DFT results

SCAN run on Au4CuSi in Cmmm (remark: doubtful: it includes the strain energy of another functional's geometry) finished: formation energy from the elements = 0.0 eV/atom
PBEsol run on ordered CaTe0.2Se0.8 in Immm, orthorhombic finished: lowest Γ-point phonon frequency excluding acoustic modes (imaginary reported as negative) = 65.62 cm^-1, average electronic part of the relative permittivity = 6.083, static refractive index n(0) averaged over directions = 2.466
SevenNet-0 (machine-learned potential) run on indium aluminum gallium antimonide In3Al2GaSb6 in P31m, trigonal finished: average volume per atom = 33 Å³ per atom
HSE06 run on B2NP in I-42d, tetragonal, at 3 GPa finished: calculated band-gap energy = 3.4 eV
PBEsol run on Cu-Hf-Sn compound CuHfSn in P6_3mc, hexagonal, at the lattice parameters of CuTiSn finished: ρλ product along [001] = 10.37 10⁻¹⁶ Ω m²
PBEsol+DMFT run on Co-Ti-Fe compound Co4Ti3Fe in Im-3m, cubic finished: max. long-lived d moment (PM state) = 2.365 μ_B, max. instantaneous d moment = 2.634 μ_B
optB86b-vdW run on Sr-In-Ag-Pd compound SrIn4AgPd2 in Immm, orthorhombic finished: density of states within about 0.2 eV of the Fermi energy = 0.397 states/eV per atom
r2SCAN run on Y2Ni2CSi2 in C2/m, monoclinic, at 1.5 GPa finished: lowest Γ-point phonon frequency excluding acoustic modes (imaginary reported as negative) = 134.2 cm^-1
PBEsol run on Cs4KRb3Te4 in P-43m finished: formation energy from the elements = -1.0 eV/atom
M06 run on rubidium lithium arsenide RbLi2As in R-3m, rhombohedral finished: calculated band-gap energy = 1.9 eV
LDA run on Al3BSb4 in Amm2 finished: formation energy from the elements = 0.1 eV/atom
r2SCAN+rVV10 run on Ca-La-Pd compound CaLaPd in Cmcm, orthorhombic finished: formation energy from the elements = -0.5 eV/atom